HSE06 hybrid DFT predicts that vacancy-compensated 12.5 cation% Al-doped HfO2 in the polar Pca21 structure (3.12% of O sites vacant, layer-by-layer dopant filling of adjoining cation planes stacked along a) (stress-free, Hf28Al4O62 cell) (remark: not checked against measurements; the polar phase is strongly distorted) has a calculated bandgap energy (counting any defect levels) of 5.85 eV.
r2SCAN+rVV10 predicts that polar orthorhombic (Pca21) ZrO2 with Ga on 6.25% of the cation sites and compensating vacancies on 1.56% of the O sites ((001) film at -1% biaxial strain, one quasi-random Zr30Ga2O63 cell) (remark: not checked against measurements) has a calculated bandgap energy (counting any defect levels) of 4.08 eV.
HSE06 hybrid DFT predicts that the polar Pca2₁ phase of ZrO2 with 6.25 cat.% Nb and N on 3.12% of anion sites (stress-free, one quasi-random Zr30Nb2O62N2 cell) (remark: not checked against measurements) has a calculated bandgap energy (counting any defect levels) of 4.61 eV.
r2SCAN+rVV10 gives the 180° (010) wall between ferroelectric domains of Pca21 orthorhombic Zr0.75Hf0.25O2 (with the tetragonal pattern kept and the polar layers shifted by half a cell, cations ordered with one Hf in each 12-atom cell) (remark: not checked against measurements) a calculated bandgap energy (of a single domain, on the supercell's k-mesh) of 4.48 eV, a calculated bandgap energy (with the walls, on the supercell's k-mesh) of 4.35 eV, a VBM shift relative to a single domain of 0.11 eV and a ΔE_c relative to a single domain of -0.01 eV.